Simulation summary

Cd7S3Se2Te2 (space group Imm2), -1% biaxial strain in the (010) plane
functional: DFT-PBE
average electron effective mass: 0.07 m_e